1. InSc$_2$YN$_4$ (I4/mmm): PBEsol C$_{33}$ 339.8 GPa, C$_{44}$ 126.2 GPa, polycrystalline Poisson's ratio ν (Hill average) 0.235, polycrystalline longitudinal sound velocity 7.752 km/s, polycrystalline transverse sound velocity 4.562 km/s, θ$_D$ from elastic constants 650.7 K
2. ordered Sr$_{0.5}$Ca$_{1.5}$ZnN$_2$ (Amm2), (001) biaxial strain, ε = -0.75%: r2SCAN E$_{strain}$ 1.126 meV/atom, direction-averaged in-plane stress σ$_{ip}$ (positive for tension) -1.275 GPa
3. GeSi$_5$ (C2/m), under uniaxial strain of -1% in the [010] direction: PBEsol V/N 20.4 A^3/atom
4. AlB$_5$N$_6$ (P3m1), uniaxial ε_[1-100] = +2%, ε$_⊥$ = 0: PBE calculated smallest valence-to-conduction band gap at the same k-point 4.635 eV